Simulation summary

We ran rev-vdW-DF2 on Hf substituting for one Si atom in the top layer of Si/Ti-terminated Ti₅Si₃(0001) and found that its height of Hf above the clean surface's top atoms is 0.43 Å, its displacement of Hf from the lattice site is 0.46 Å, its distance from Hf to the nearest Ti is 2.72 Å, its distance from Hf to the nearest Si is 3.28 Å, its Bader charge of Hf is -0.38 e and its largest displacement of a host atom is 0.16 Å.
When a single Hf_Si substitution 5.4 Å below the Si-terminated (021) surface of C49-TiSi₂ (lattice parameters a < c < b) is calculated with rev-vdW-DF2 (remark: the real surface would probably be partly covered by its own adatoms), the height of Hf above the clean surface's top atoms is -5.67 Å, the displacement of Hf from the lattice site is 0.67 Å, the distance from Hf to the nearest Si is 2.70 Å, the distance from Hf to the nearest Ti is 2.71 Å, the Bader charge of Hf is 0.78 e and the largest displacement of a host atom is 0.30 Å.